DFT results

- pristine (111) facet of Cu, ordered monolayer of the thiol C12H26S (R-SH → RS* + ½ H2, R = dodecyl), areal density 3.64 nm⁻², 1-molecule supercell: BEEF-vdW on rev-vdW-DF2 geometries (remark: not checked against measurements; without the metal adatoms that real thiolates bind) ΔE_rxn per molecule (vs uncoated surface + gas, negative if favourable) -1.34 eV
- CsCl-type MgPd (space group Pm-3m), r2SCAN structure: r²SCAN + spin-orbit coupling + Boltzmann transport with a constant mean free path (remark: the same calculation in r2SCAN missed its lab check; the lattice has imaginary phonons at 295 K in one or more functionals) low-field ordinary Hall constant at 295 K (positive if hole-like) -0.629 ×10⁻¹⁰ m³/C
- N-covered Mo(110) at a coverage of 1.2 N atoms/nm², starting from the clean surface, 0.84 nm^2 surface supercell: r²SCAN+rVV10 mean atoms-in-molecules (AIM) charge by Bader partitioning for added N with Mo coordination number 2 -1.27 e, average N–Mo bond length of added N bonded to 2 Mo 1.926 Å
- gas-phase reaction MoOBr3 → MoBr3 + O: ωB97M(2)//PBE0-D3(BJ) (remark: not checked against measurements) reaction enthalpy for bond cleavage at 298 K 619.0 kJ/mol
- aqueous Si(SiH3)3–Cl + H2O reaction (Si–Cl cleavage, cluster model of Si following a halogen etch), pure water, 3 explicit water molecules added, via the associative pathway: PBE0-D3(BJ)/SMD//B3LYP-D4 (remark: this method missed its lab check) G_rel of the reactant complex (RC) at 25 °C, with the infinitely separated reactants set to zero 23.7 kJ/mol, ΔG of the adduct intermediate with respect to the separate reactants at 25 °C 25.1 kJ/mol, ΔG(TS2, Si–Cl cleavage + H transfer) vs. separated reactants at 25 °C 27.9 kJ/mol, G(product complex) − G(separated reactants) at 25 °C 4.4 kJ/mol
- hydrogen interstitial close to the amorphous HfO2/amorphous InGaZn4O7 interface, 4.7 Å deep in the amorphous HfO2 measured from interface #1, number of bonds: 1 to O for charge +1 e, 3 to Hf for charge -1 e: HSE (remark: one site in one model) total spin magnetization in charge state -1 0.00 μB, H–Hf bond length, the shortest bond of the H atom, in charge state -1 1.972 Å, net atomic charge on the H atom from IAO population analysis, charge state -1 -0.31 e
- rutile TiO2 (space group P42/mnm), Ce on Ti's site, with the pure elements as reservoirs: HSE (remark: a hybrid suits this metal reservoir poorly; not checked against measurements) defect formation energy at mid-gap -0.03 eV, lowest-formation-energy charge state at midgap 0.00 e, formation energy at the VBM for charge state +2 -0.61 eV, formation energy at the VBM for charge state 0 -0.03 eV
- gas-phase reaction MoF5(NHMe) → MoF5 + NHMe: ωB97M-V//PBE0-D3(BJ) in PySCF (remark: not checked against measurements; unsure, as CCSD(T) disagrees) reaction enthalpy for bond cleavage at 298 K 198.1 kJ/mol
- abstraction reaction HfCl4 + H → HfCl3 + HCl in the gas phase: PW6B95-D3(BJ)//ωB97X-D3(BJ) (remark: the same calculation in ωB97M-V missed its lab check on activation energies; the saddle lies below the separated products; strong spin-orbit coupling is left out) ΔH‡ (298 K, doublet path, vs. separated reactants) 69.5 kJ/mol
- isolated Bi atom on substrate-free 1T-PtS2 single layer with a cross-layer S vacancy pair on nearest-neighbour top and bottom sites: r²SCAN+rVV10 (remark: this method missed its lab check; may not be converged; the empty opening is metastable) −ΔE_ads at the most stable site, relative to the free atom 3.58 eV, energy at the top of the pass-through barrier, relative to the atom far from the sheet -1.41 eV, relative energy of the deepest site (zero: Bi atom in its bulk) -1.04 eV, relative energy of the pass-through transition state (zero: Bi atom in its bulk) 1.14 eV, ΔE at the most stable site, relative to an adatom on the defect-free sheet -2.91 eV, relative energy of the pass-through transition state (zero: adatom on pristine sheet) -0.73 eV
- aqueous C6H13NO4, singlet, protonated at alcohol O ×2 and amine N; ligand, in any protonation state: bicinate: ωB97M-V/SMD//B3LYP-D4 with no outer waters highest occupied orbital eigenvalue ε_H -10.062 eV, LUMO energy level (E_LUMO, potentially a diffuse state) 0.979 eV, continuum solvation energy -162.3 kJ/mol, electric dipole moment (μ) 15.43 D
- β-Si3N4 (0001) surface without adsorbates, Cl atom (bonded to Si of the surface) of reacted HCl (split into Cl (on Si) and H (on N)), surface coverage 0.67 nm⁻²: PBEsol ΔSCF on r²SCAN+rVV10 geometries (remark: its lab check passed, but had no case like this; the surface is metastable, as it has a lower form; other products may be lower) Cl 2p3/2 XPS binding energy referred to the vacuum level of the surface before adsorption and calibrated to a single measured peak 204.96 eV
- (21-30)-plane 180° domain wall of wz-Zn0.500Mg0.500O, IDB* with kinks 2.5 u.c. apart, migration step = shift of the existing kinks, one random sample, N = 216 sites: r²SCAN+rVV10 a (single domain) 3.247 Å, monodomain lattice parameter c 5.131 Å
- gas-phase reaction Mo(NMe2)4 + SiH4 → MoH(NMe2)3 + SiH3(NMe2): r²SCAN-D4//PBE0-D3(BJ) (remark: not checked against measurements; a ground state's spin is unsure) reaction enthalpy at 298 K 34.2 kJ/mol
- gas-phase dipolar dissociation e⁻ + AlH(AsH3) → AlH⁻ + AsH3⁺ + e⁻: PBE0-D3(BJ)//ωB97X-D3(BJ) (remark: not checked against measurements; the neutral has a lower form) thermodynamic threshold (T = 0 K) 9.65 eV
- gas-phase dissociation RuCpCl → RuCl + Cp: CCSD(T)//ωB97X-D3(BJ) (remark: not checked against measurements; some of this molecule's thresholds have a large triples correction) BDE(0 K) 4.84 eV
- clean MgO(100) surface, etch step *Mg + *OH + HCl(g) → *Mg-Cl + H2O(g) (HCl turning OH into H2O; once the site has reacted with 1 HCl), supercell cross-section 1.41 nm²: transition-state theory on rev-vdW-DF2//r²SCAN+rVV10 (remark: not checked against measurements; the products lie above the transition state) log10 of the rate of passage through the TS in s⁻¹ per free site from the gas-phase reactant at 1 Torr and 250 °C 0.1, log10 of the rate of passage through the TS in s⁻¹ per free site from the gas-phase reactant at 1 Torr and 600 °C 1.3, log10(k/s⁻¹) for barrier crossing from the adsorbed state at 25 °C -3.5, log10(k/s⁻¹) for barrier crossing from the adsorbed state at 250 °C 3.6, log10(k/s⁻¹) for barrier crossing from the adsorbed state at 600 °C 7.3
- polar Pca2₁ phase of HfO2 with 6.25 cat.% Ti, (111) film, +3% epitaxial strain, one Hf30Ti2O64 SQS supercell: r²SCAN+rVV10 volume/cation 34.05 Å3, mean polar displacement of the anions from their fluorite sites 0.218 Å, average biaxial film stress σ_f (compressive negative) 7.5 GPa
- (OH + H)/Si0.5Ge0.5(100) (one Si–OH and one Ge–H per dimer, alternate sides of the row), etch step (*Ge)2(*GeH)Si(OH) + HF(g) + H2O(g) → (*Ge)2(*GeH)SiF + H2O(g) + H2O(g) (HF replacing OH, with H2O as the proton's relay), 1.22 nm² slab cell, reaction at the Si with starting bonds of 1.66 Å to O and 2.39, 2.39 and 2.46 Å to Ge, of which the 1.66 Å one is cleaved: RPBE//r²SCAN+rVV10 (remark: not checked against measurements; one random arrangement of the alloy) E(slab with both reactants co-adsorbed) − E(slab) − ΣE(isolated molecules) -0.58 eV, net energy change from isolated reactants to isolated products -0.43 eV, energy of the adsorbed products relative to the separated reactants -0.45 eV, E(both gaseous products desorbed) − E(both adsorbed) 0.02 eV
- reaction Ru(C2H5)Cp(CO)2* → RuCp(CO)2* + C2H5* on Ru(0001) precovered with 1.9 (Cp) per nm², cell cross-section 1.59 nm^2: rev-vdW-DF2 stretched Ru-C bond length in the TS geometry (bond breaking) 2.54 Å, ν_imag of the transition state (magnitude, slab frozen) 341 cm⁻¹, net atomic Bader charges summed over the adsorbate in the transition state -1.19 e, zero-point energy contribution to the forward activation barrier -0.09 eV
- ferroelectric Pca2_1 Hf0.5Zr0.5O2(001) film sandwiched between Mo(110) electrodes under short-circuit conditions, 8 cation planes thick, ordered alloy, bcc Mo strained to fit the film, abrupt single-domain model, polarization counted from cubic fluorite, polarized from bottom to top, with one O moved from the film's outermost layer into the electrode at the top interface, one per 79 Å², neutral cell: LDA on r²SCAN+rVV10 geometries (remark: not checked against measurements; an unfinished lab check has two electrodes in the wrong order) O transfer energy from the film into the electrode 2.18 eV
- adlayer of iPr-amd on Ni-terminated δ-Ni2Si(100) (axes b < a < c), 1.57 nm² cell, iPr-amd: N,N'-diisopropylacetamidinate: rev-vdW-DF2 (remark: a forced packing, past saturation) work function for an areal density of 2.5 adsorbates per nm² 3.31 eV, mean atoms-in-molecules (Bader) net charge per adsorbate at 2.5 per square nanometre -0.64 e
- unsupported (110) nanosheet comprising 6 cationic layers of t-Hf0.5Zr0.5O2 (P42/nmc), orientation referred to a 3.6 Å × 3.6 Å × 5.2 Å cell, cation planes alternately Hf and Zr, 2 surface O replaced 1:1 with NH per 26 Å² on each face: r²SCAN+rVV10 (remark: not checked against measurements; it may have no barrier to the lower form; only metastable) average surface M–N_4c bond length 2.16 Å, average Bader charge on surface N atoms bonded to 4 cations -1.67 e, mean d(M–NH2) for surface NH2 bonded to 2 cations 2.38 Å, mean QTAIM charge of surface NH2 with 2 nearest-neighbour cations -0.67 e, average surface M–O_2c bond length 2.04 Å, average Bader charge on surface O atoms bonded to 2 cations -1.30 e
- Ba-Pt-Al compound Ba3Pt4Al4 (space group Cmcm), relaxed using the r2SCAN functional, b the shortest axis and c the longest: r²SCAN + Boltzmann transport with a constant mean free path (remark: this method missed its lab check; the bands' parts of the mean Hall coefficient nearly cancel, so unequal scattering could change even its sign) low-field Hall coefficient R_0 for H ∥ a at T = 295 K -4.66 ×10⁻¹⁰ m³/C, low-field ordinary Hall constant at 295 K for a field applied along the b direction (positive if hole-like) -8.12 ×10⁻¹⁰ m³/C, ordinary Hall resistivity per unit field ρ_H/B at 295 K for weak B along c (negative for electron-like conduction) 2.00 ×10⁻¹⁰ m³/C, direction-averaged ordinary low-field Hall coefficient R_H at 295 K (negative for electrons) -3.59 ×10⁻¹⁰ m³/C